Calculated properties

N vacancy near the interface of Si3N4 on polar Al0.25Ga0.75N surfaces, N-face (000-1) Al0.25Ga0.75N/a-Si3N4 interface 2, site 5.3 Å into the Si3N4, bonded to 3 Si / HSE06 (remark: one site in one model; includes a wider rearrangement of the stack; a lower state of another sort isn't counted; this method missed its lab check) / effective correlation energy U_eff at charge state +1 2.73 eV / effective correlation energy U_eff at charge state 0 -1.67 eV
N_O in a-InGaZnO4, O site, original bond lengths 1.96 Å (Zn), 2.03 Å (In), 2.08 Å (In) / HSE06 (remark: a learned potential made the glass; not checked against measurements, and a related check on crystals missed; a single hole may be bound too weakly; one site in one model) / effective correlation energy U_eff 1.28 eV
interstitial C near SiO2 on the (0001) and (000-1) faces of 4H-SiC, 0.9 Å inside the a-SiO2 layer, measured from interface 2 with the C-face (000-1) of 4H-SiC, charge +1: bonded to 2 O + 1 Si, charge -2: bonded to 2 O + 2 Si / HSE06 (remark: one site in one model; includes a wider rearrangement of the stack; the defect moves or rebonds away from this site; its depth differs with its charge; this method missed its lab check) / effective correlation energy U_eff at charge state 0 3.71 eV
interstitial O in amorphous In-Ga oxide (In:Ga = 1:5), at a site where it rests at charge 0 as a peroxide ion, with O bonded to Ga at 1.88 Å, Ga at 1.96 Å, and O bonded to Ga at 1.87 Å / r2SCAN (remark: a learned potential made the glass; not checked against measurements, and a related check on crystals missed; a single hole may be bound too weakly; one site in one model) / effective correlation energy U_eff -0.44 eV